Compound	Space group	System	Method	Néel temperature by linear response [K]
Mn5TeCl9	P21212, #18	transition: Néel	r2SCAN linear response, Monte Carlo	138
NiAs-type NiSe	-	-	r2SCAN linear response, Monte Carlo	621
AgMg2P2O8	I4cm, #108	transition: Néel	r2SCAN linear response, Monte Carlo	119
CrSmS3	Pnma, #62	-	r2SCAN linear response, Monte Carlo	136
Mn2BaN2	I4/mmm, #139	transition: Néel	r2SCAN linear response, Monte Carlo	1074